Computed values

r2SCAN meta-GGA predicts that TiHgSe2 (space group R3m) (on the lattice of ZrHgSe2) has a calculated smallest direct gap of 0.546 eV.
DFT (PBEsol) gives Ni8Li3Cu (space group P-3m1) a bulk modulus of 140 GPa.
r2SCAN meta-GGA gives Pb5SnSe3Te3 (space group P3m1) a lowest optical phonon at the zone centre (negative if imaginary) of -39.75 cm⁻¹.
DD-RSH-CAM predicts that NaIF6 (space group R-3) has a calculated smallest direct gap of 7.434 eV.
PBEsol+SOC gives PdAg3 (space group Pm-3m) a formation energy of -0.05 eV/atom.
optB88-vdW predicts that CsSiS3 (space group P-1) (+1.5% strain along the [100] axis, no transverse cell relaxation) has an energy relative to the unstrained cell of 1.736 meV/atom and a uniaxial stress, positive in tension of 1.284 GPa.
PET-MAD-S 1.6 (machine-learned potential) gives Li2BaBiP (space group I4mm) a bulk modulus of 36 GPa.
DFT (PBEsol) gives SrMg2TeO6 (space group R-3) a lowest optical phonon at the zone centre (negative if imaginary) of 104.5 cm⁻¹, a mean electronic relative permittivity of 3.484, a long-wavelength refractive index (mean over directions) of 1.867 and a birefringence (extraordinary less ordinary index) of 0.065.
BEEF-vdW gives SnGeSe4 (space group C2/m) (-0.75% equibiaxial strain in (100)) a volume of 27.5 Å³/atom.
PET-MAD-S 1.6 (machine-learned potential) gives LaScSe2 (space group R3m) (remark: without LO-TO splitting) a highest zone-center phonon of 227 cm-1.
PBEsol+D3(BJ) predicts that Ga2BP3 (space group P3m1) (-0.75% biaxial strain in the (0001) plane) has a calculated smallest direct gap of 1.047 eV.
GFN1-xTB (tight binding) predicts that In5AlN6 (space group P3m1) has a volume of 16.6 Å³/atom.
DFT (PBEsol) gives AlBN2 (space group Pmc2_1) (-3.6% equibiaxial strain in (100)) a volume of 7.6 Å³/atom.
r2SCAN+rVV10 predicts that TaNbCN (space group Imm2) has a density of states within about 0.2 eV of the Fermi level of 0.579 states/eV per atom and a mean Fermi velocity of 3.151 10⁵ m/s.
r2SCAN+D3(BJ) predicts that C2BiO3 (space group C2/m) (-2.4% equibiaxial strain in (100)) has an energy relative to the unstrained cell of 7.390 meV/atom and a mean in-plane stress, positive in tension of -3.688 GPa.
GFN1-xTB (tight binding) gives Ga4BP5 (space group I-4) a bulk modulus of 75 GPa.